O-deficient, Mg-doped monoclinic HfO2 (P21/c), 9.38% of cation sites holding Mg and 4.69% of O sites empty for charge neutrality, zero pressure, one Hf29Mg3O61 SQS by r2SCAN+rVV10 (remark: not checked against measurements) -> energy difference from the polar Pca2_1 phase, E − E(Pca2_1) -35.8 meV per formula unit
antipolar o-Hf0.5Zr0.5O2 (Pbca) doped with 3.12 cat.% Gd and with F on 1.56% of the anion sites, zero pressure, one Zr16Hf15GdO63F SQS by PBEsol (remark: not checked against measurements) -> energy difference from the polar Pca2_1 phase, E − E(Pca2_1) -12.1 meV per formula unit
tetragonal HfO2 (P42/nmc) with cation sites 6.25% occupied by Y and O sites 1.56% vacant for compensation and 3.12% vacant uncompensated, zero pressure, one Hf30Y2O61 SQS by PBEsol (remark: the same calculation in r2SCAN+rVV10 missed its lab check; an electronic state is unsure) -> energy difference from the polar Pca2_1 phase, E − E(Pca2_1) 21.6 meV per formula unit
antipolar orthorhombic (Pbca) Hf0.5Zr0.5O2 with Al on 3.12% of the cation sites, Y on 3.12% of the cation sites and compensating vacancies on 1.56% of the O sites, stress-free, one quasi-random Hf15Zr15AlYO63 cell by PBEsol (remark: not checked against measurements) -> energy difference from the polar Pca2_1 phase, E − E(Pca2_1) -14.0 meV per formula unit
yttrium-doped tetragonal Hf0.5Zr0.5O2 (space group P42/nmc) with Y on 12.5% of its cation sites and compensating vacancies on 3.12% of its O sites, zero pressure, one Hf14Zr14Y4O62 SQS by LDA (remark: the same calculation in r2SCAN+rVV10 missed its lab check) -> energy difference from the polar Pca2_1 phase, E − E(Pca2_1) -33.1 meV per formula unit
Lu:Hf0.5Zr0.5O2 in the antipolar Pbca phase, 12.5 cation% Lu, with compensating V_O on 3.12% of O sites, zero pressure, one Hf14Zr14Lu4O62 SQS by HSE06 on r2SCAN+rVV10 geometries (remark: not checked against measurements) -> energy difference from the polar Pca2_1 phase, E − E(Pca2_1) 1.4 meV per formula unit
charge-compensated W-doped monoclinic Hf0.5Zr0.5O2 (P21/c) with W on 6.25% of the metal sites and metal vacancies on 3.12% of the metal sites, zero pressure, one Zr15Hf14W2O64 SQS by r2SCAN (remark: not checked against measurements) -> energy difference from the polar Pca2_1 phase, E − E(Pca2_1) -46.7 meV per formula unit
monoclinic (P21/c) ZrO2 where Al and Y occupy 3.12% and 3.12% of the cation sites and compensating vacancies occupy 1.56% of the O sites, zero pressure, one Zr30AlYO63 SQS by r2SCAN (remark: not checked against measurements) -> energy difference from the polar Pca2_1 phase, E − E(Pca2_1) -44.1 meV per formula unit
antipolar orthorhombic (Pbca) ZrO2 with Sn on 3.12% of the cation sites and uncompensated vacancies on 1.56% of the O sites, stress-free, one quasi-random Zr31SnO63 cell by PBEsol (remark: not checked against measurements) -> energy difference from the polar Pca2_1 phase, E − E(Pca2_1) -6.6 meV per formula unit
antipolar o-HfO2 (Pbca) doped with 12.5 cat.% Al and with F on 6.25% of the anion sites, zero pressure, one Hf28Al4O60F4 SQS by r2SCAN (remark: not checked against measurements; a more distorted form of the stress-free polar phase is lower) -> energy difference from the polar Pca2_1 phase, E − E(Pca2_1) 2.7 meV per formula unit
O-deficient, Cd-doped monoclinic HfO2 (P21/c), 9.38% of cation sites holding Cd and 4.69% of O sites empty for charge neutrality, zero pressure, one Hf29Cd3O61 SQS by HSE06 on r2SCAN+rVV10 geometries (remark: not checked against measurements) -> energy difference from the polar Pca2_1 phase, E − E(Pca2_1) -43.6 meV per formula unit
antipolar orthorhombic ZrO2 (Pbca) with 6.25 cat.% Al, 6.25 cat.% Y and charge-compensating oxygen vacancies (3.12% of O sites), zero pressure, one Zr28Al2Y2O62 SQS by LDA (remark: not checked against measurements; a more distorted form of the stress-free polar phase is lower) -> energy difference from the polar Pca2_1 phase, E − E(Pca2_1) -22.9 meV per formula unit
scandium and tantalum co-doped tetragonal-phase Hf0.5Zr0.5O2 (P42/nmc), at 3.12% and 3.12% of cation sites, respectively, zero pressure, one Hf15Zr15ScTaO64 SQS by HSE06 on r2SCAN+rVV10 geometries (remark: the same calculation in r2SCAN+rVV10 missed its lab check) -> energy difference from the polar Pca2_1 phase, E − E(Pca2_1) 54.1 meV per formula unit
O-deficient, Sc-doped monoclinic ZrO2 (P21/c), 6.25% of cation sites holding Sc and 1.56% of O sites empty for charge neutrality, zero pressure, one Zr30Sc2O63 SQS by PBEsol (remark: not checked against measurements) -> energy difference from the polar Pca2_1 phase, E − E(Pca2_1) -52.3 meV per formula unit
antipolar Pbca-ZrO2 with 6.25% of the host cations replaced by scandium and 6.25% by tantalum, zero pressure, one Zr28Sc2Ta2O64 SQS by r2SCAN+rVV10 (remark: not checked against measurements) -> energy difference from the polar Pca2_1 phase, E − E(Pca2_1) -12.9 meV per formula unit
tetragonal P42/nmc phase of Hf0.5Zr0.5O2 with Al (6.25% of cation sites) and Ga (6.25% of cation sites), charge-balanced by vacancies on 3.12% of the O sublattice, zero pressure, one Hf14Zr14Al2Ga2O62 SQS by HSE06 on r2SCAN+rVV10 geometries (remark: the same calculation in r2SCAN+rVV10 missed its lab check; the polar phase is strongly distorted; the tetragonal cell is distorted, and is tetragonal only on average) -> energy difference from the polar Pca2_1 phase, E − E(Pca2_1) -33.6 meV per formula unit
antipolar orthorhombic Hf0.5Zr0.5O2 (Pbca) with 6.25 cat.% Al, 6.25 cat.% Sc and charge-compensating oxygen vacancies (3.12% of O sites), zero pressure, one Hf14Zr14Al2Sc2O62 SQS by r2SCAN (remark: not checked against measurements; a more distorted form of the stress-free polar phase is lower) -> energy difference from the polar Pca2_1 phase, E − E(Pca2_1) -10.7 meV per formula unit
O-deficient, Dy-doped monoclinic Hf0.5Zr0.5O2 (P21/c), 6.25% of cation sites holding Dy and 1.56% of O sites empty for charge neutrality, zero pressure, one Hf15Zr15Dy2O63 SQS by HSE06 on r2SCAN+rVV10 geometries (remark: not checked against measurements) -> energy difference from the polar Pca2_1 phase, E − E(Pca2_1) -57.9 meV per formula unit
antipolar orthorhombic (Pbca) HfO2 with uncompensated vacancies on 1.56% of the O sites, stress-free, Hf32O63 cell by r2SCAN+rVV10 (remark: not checked against measurements) -> energy difference from the polar Pca2_1 phase, E − E(Pca2_1) -20.1 meV per formula unit
O-deficient, Al-doped monoclinic Hf0.5Zr0.5O2 (P21/c), 18.8% of cation sites holding Al and 4.69% of O sites empty for charge neutrality, zero pressure, one Hf13Zr13Al6O61 SQS by LDA (remark: not checked against measurements) -> energy difference from the polar Pca2_1 phase, E − E(Pca2_1) -67.0 meV per formula unit
tetragonal P42/nmc HfO2 with Sn substituting 6.25% of the cations, zero pressure, one Hf30Sn2O64 SQS by r2SCAN (remark: the same calculation in r2SCAN+rVV10 missed its lab check; the tetragonal cell has distorted in this method) -> energy difference from the polar Pca2_1 phase, E − E(Pca2_1) 69.4 meV per formula unit
antipolar orthorhombic (Pbca) Hf0.5Zr0.5O2 with Al on 6.25% of the cation sites, Si on 3.12% of the cation sites and compensating vacancies on 1.56% of the O sites, stress-free, one quasi-random Zr15Hf14Al2SiO63 cell by PBEsol (remark: not checked against measurements; the polar phase is strongly distorted) -> energy difference from the polar Pca2_1 phase, E − E(Pca2_1) 12.8 meV per formula unit
monoclinic (P21/c) HfO2 where Gd and Ti occupy 6.25% and 3.12% of the cation sites and compensating vacancies occupy 1.56% of the O sites, zero pressure, one Hf29Gd2TiO63 SQS by r2SCAN+rVV10 (remark: not checked against measurements) -> energy difference from the polar Pca2_1 phase, E − E(Pca2_1) -37.6 meV per formula unit
tetragonal ZrO2 in P42/nmc with Sn at 6.25% of the cation sites and uncompensated O vacancies at 1.56% of the O sites, zero pressure, one Zr30Sn2O63 SQS by r2SCAN+rVV10 (remark: this method missed its lab check) -> energy difference from the polar Pca2_1 phase, E − E(Pca2_1) 13.6 meV per formula unit